DFT results

We ran HSE06 on an O vacancy near the interface of SiO2 on 4H-SiC(11-20) (1.7 Å into the amorphous SiO2 from interface 2, at a site bonded to 2 Si) (remark: one site in one model; a metastable level; the defect moves or rebonds away from this site; this method missed its lab check; includes rebonding) and found that its ε_vert(+1 → 0) − E_VBM of 4H-SiC is 2.91 eV, its reorganisation energy released in charge state 0 after vertical charge transition from +1 is 1.87 eV and its mass-weighted distortion ΔQ (+1/0) is 7.8 amu^½ Å.